Computed values

GGA-PBEsol predicts that the (11-20) surface plane of hexagonal Zr2BTe (P6_3/mmc, hexagonal) (7.2 Å thin film) has a γ_surf of 1.9 J/m2.